Calculated properties

formula  case  method  remark  result
bare (110) face of NiAl  Cl atom (bonded to Hf, and to Al of the surface; one of 4 alike) of intact adsorbed HfCl4, coverage 1.08 × 10¹⁴ cm⁻²  r2SCAN on r2SCAN+rVV10 geometries  -  ground-state Bader charge of Cl -0.71 e; Bader charge of Cl with the core hole (hole charge included) -0.06 e; increase in the adsorbate's Bader electron population with the core hole (an overestimate of the charge transfer) 0.53
amorphous Al<sub>2</sub>O<sub>3</sub> with 7.2 OH groups/nm²  Cl atom (bonded to Zr, and to Al of the surface) of intact adsorbed ZrCl4, coverage 0.90 × 10¹⁴ cm⁻²  r2SCAN on r2SCAN+rVV10 geometries  one small patch, and a learned potential made the glass; the surface is metastable, as it has a lower form; a bond of the surface opens  ground-state Bader charge of Cl -0.74 e; Bader charge of Cl with the core hole (hole charge included) 0.01 e; increase in the adsorbate's Bader electron population with the core hole (an overestimate of the charge transfer) 0.15
Ru(0001) surface with a 1/4 ML p(2×2) oxygen adlayer in hcp hollow sites  Cl atom (in Cl4Mo; bonded to Mo, and to Ru of the surface; one of 3 alike) of reacted MoCl5 (split into Cl4Mo (on Ru) and Cl (on Ru)), coverage 0.99 × 10¹⁴ cm⁻²  r2SCAN on r2SCAN+rVV10 geometries  other products may be lower  ground-state Bader charge of Cl -0.45 e; Bader charge of Cl with the core hole (hole charge included) 0.00 e; increase in the adsorbate's Bader electron population with the core hole (an overestimate of the charge transfer) 0.72; peak-to-peak variation of the initial-state chlorine 2p3/2 shift among like atoms 0.08 eV
bare Mo(110) slab  Cl atom (bonded to 3 Mo of the surface; one of 2 alike) of reacted BCl3 (split into BCl (on Mo) and 2 × Cl (on Mo)), coverage 0.89 × 10¹⁴ cm⁻²  r2SCAN on r2SCAN+rVV10 geometries  other products may be lower  ground-state Bader charge of Cl -0.62 e; Bader charge of Cl with the core hole (hole charge included) -0.10 e; increase in the adsorbate's Bader electron population with the core hole (an overestimate of the charge transfer) 0.55; peak-to-peak variation of the initial-state chlorine 2p3/2 shift among like atoms 0.08 eV
bare Ir(111) slab  Cl atom (bonded to Mo, and to Ir of the surface; Cl-Mo 2.42 Å, Cl-surface Ir 2.44 Å) of intact adsorbed MoO2Cl2, coverage 0.98 × 10¹⁴ cm⁻²  r2SCAN on r2SCAN+rVV10 geometries  partly dissociated, with a bond stretched by over 18%; at best metastable, as a reacted form is lower  ground-state Bader charge of Cl -0.44 e; Bader charge of Cl with the core hole (hole charge included) 0.01 e; increase in the adsorbate's Bader electron population with the core hole (an overestimate of the charge transfer) 0.68
bare Cu(111) slab  Cl atom (bonded to 3 Cu of the surface) of reacted Si2Cl6 (split into Cl5Si2 (on Cu) and Cl (on Cu)), coverage 1.14 × 10¹⁴ cm⁻²  r2SCAN on r2SCAN+rVV10 geometries  other products may be lower  ground-state Bader charge of Cl -0.54 e; Bader charge of Cl with the core hole (hole charge included) -0.02 e; increase in the adsorbate's Bader electron population with the core hole (an overestimate of the charge transfer) 0.56
Si(100)-p(2×2) (clean, buckled dimers)  Cl atom (bonded to Al, and to Si of the surface; one of 2 alike) of intact adsorbed AlMeCl2, coverage 0.85 × 10¹⁴ cm⁻²  r2SCAN on r2SCAN+rVV10 geometries  at best metastable, as a reacted form is lower  ground-state Bader charge of Cl -0.79 e; Bader charge of Cl with the core hole (hole charge included) -0.09 e; increase in the adsorbate's Bader electron population with the core hole (an overestimate of the charge transfer) 0.28; peak-to-peak variation of the initial-state chlorine 2p3/2 shift among like atoms 0.09 eV
α-cristobalite SiO2(101) with 4.9 single silanols per nm²  Cl atom (in Cl2HMoOS; bonded to Mo; one of 2 alike) of the adsorbed product of the step O-MoOCl3* + H2S → O-MoOCl2(SH)* + HCl (earlier: MoOCl4 binds at O-H and loses Cl as HCl), coverage 0.61 per nm²  r2SCAN on r2SCAN+rVV10 geometries  the product may have lower forms  ground-state Bader charge of Cl -0.47 e; Bader charge of Cl with the core hole (hole charge included) 0.11 e; increase in the adsorbate's Bader electron population with the core hole (an overestimate of the charge transfer) 0.21; peak-to-peak variation of the initial-state chlorine 2p3/2 shift among like atoms 0.06 eV